* FrRhF6 (francium rhodium fluoride) (space group No. 148), (11-20) surface plane, 12.0 Å thick film: r²SCAN largest on-site spin moment 1.123 Bohr magnetons
* IrCo2Ni (space group I-4m2), neutral Ni vacancy, 32-atom cell, from the pure elements: PET-OMat-S (machine-learned potential) formation energy E_f 1.83 eV
* Sc4CN (space group No. 10), V_C[0] center, 24-atom supercell: HISS DOS within ~0.4 eV of EF 0.596 states/eV per atom
* Sc2Zr3C4 (scandium zirconium carbide) (space group No. 12): r²SCAN shortest nearest-neighbor distance 2.267 Å
* Ta2NbMoB4 (space group Amm2), neutral H interstitial, 24-atom cell: BEEF-vdW reflectivity at 589 nm 52.44 %, refractive index at a wavelength of 589 nm 3.092, Im(ñ) at 589 nm 3.043, refractive index at a wavelength of 193 nm 1.993, Im(ñ) at 193 nm 2.439
* B-niobium(V) oxide (space group No. 15), Ge_Nb center, site fraction 1/8: GW (G0W0 from r2SCAN) (remark: doubtful) calculated largest spacing between adjacent energy levels near the Fermi level 2.241 eV [expt.: undoped Nb2O5 (amorphous): band gap = 3.4 eV]
* Rh2O3(II)-type indium(III) oxide(010) surface, 8.3 Å thick film: r²SCAN ionisation energy 6.52 eV [expt.: In2O3 (Ia-3): ionisation energy = 8.15 eV]
* Ti2PtGe2 (titanium platinum germanide) (space group No. 127): BLYP DOS within ~0.4 eV of EF 0.743 states/eV per atom
* WNi4 (space group I4/m): PBEsol DOS within ~0.4 eV of EF 0.998 states/eV per atom
* Na2LiCoH6 (space group Fm-3m), (110) surface, 9.9 Å film: SevenNet-l3i5 (machine-learned potential) E_surf 0.47 J/m^2
* Cu2CoSnSe4 (space group I-42m), Ge substituting for Sn, 1 in 4: HISS calculated largest spacing between adjacent energy levels near the Fermi level 1.695 eV, calculated HOMO-LUMO energy gap ΔEHL 1.695 eV, net μ_spin per cell 0.000 Bohr magnetons, largest on-site spin moment 2.643 Bohr magnetons
* NaLi2CrO4 (sodium lithium chromium oxide) (space group No. 121), (100) surface plane, 12.5 Å thick film: r²SCAN magnetization M 0.12 Bohr magnetons per atom
* Mg4SiGeSe8 (space group No. 216): HSE06 formation energy from the elements -0.87 eV atom⁻¹
* BaRh2Si9 (barium rhodium silicide) (space group No. 2), V_Rh[0] center (site 2 of 2), 48-atom supercell, referenced to the pure elements: r2SCAN+SOC (remark: doubtful: it includes the strain energy of another functional's geometry) formation energy E_f 4.83 eV
* Ni4B4ClF19 (space group No. 5): HISS (remark: not the ground state) calculated largest spacing between adjacent energy levels near the Fermi level 6.136 eV, calculated HOMO-LUMO energy gap ΔEHL 6.136 eV, largest on-site spin moment 1.816 Bohr magnetons
* NaZn2AlSeS3 (space group No. 8): PET-MAD-S 1.6 (machine-learned potential) formation energy from the elements -1.14 eV atom⁻¹